Simulation summary

zinc-blende SiGe [F-43m], H_i migration, an ordered alloy, path: the lowest for long-range travel, charge -1 / r²SCAN (remark: not checked against measurements) / migration barrier at a hydrostatic volume change of -1.5%: 0.859 eV / migration barrier at a hydrostatic volume change of +1.5%: 0.863 eV / migration barrier at -2% biaxial strain in the (001) plane in the most favourable orientation: 0.829 eV / migration barrier at -1% strain under uniaxial stress along [110] in the most favourable orientation: 0.840 eV
MnP-type NiSi, C_i migration, path: the lowest for long-range travel along one line / GGA-PBEsol (remark: a rival form or path lies close; not checked against measurements) / migration barrier at a hydrostatic volume change of -1.5%: 0.945 eV / migration barrier at a hydrostatic volume change of +1.5%: 0.891 eV / migration barrier at -2% biaxial strain in the (001) plane: 1.145 eV / migration barrier at -1% strain under uniaxial stress along [100]: 1.022 eV / migration barrier at +1% strain under uniaxial stress along [100]: 0.837 eV
C [Fd-3m], vacancy-assisted diffusion of substitutional germanium on carbon sites, path: the lowest for long-range travel, charge -2 / r²SCAN (remark: a rival form or path lies close; this method missed its lab check) / migration barrier at a hydrostatic volume change of -1.5%: 8.424 eV / migration barrier at a hydrostatic volume change of +1.5%: 7.966 eV / migration barrier at -2% biaxial strain in the (001) plane in the most favourable orientation: 7.969 eV / migration barrier at +2% biaxial strain in the (001) plane in the most favourable orientation: 7.281 eV / migration barrier at -1% strain under uniaxial stress along [110] in the most favourable orientation: 8.068 eV / migration barrier at +1% strain under uniaxial stress along [110] in the most favourable orientation: 8.153 eV
wurtzite GaN, vacancy-assisted diffusion of substitutional yttrium on gallium sites, path: the lowest for long-range travel within one plane, charge -3 / r²SCAN (remark: a rival form or path lies close; not checked against measurements) / migration barrier at a hydrostatic volume change of -1.5%: 2.578 eV / migration barrier at a hydrostatic volume change of +1.5%: 2.430 eV / migration barrier at -2% biaxial strain in the (001) plane: 2.751 eV / migration barrier at +2% biaxial strain in the (001) plane: 2.170 eV / migration barrier at -1% strain under uniaxial stress along [100] in the most favourable orientation: 2.663 eV / migration barrier at +1% strain under uniaxial stress along [100] in the most favourable orientation: 2.508 eV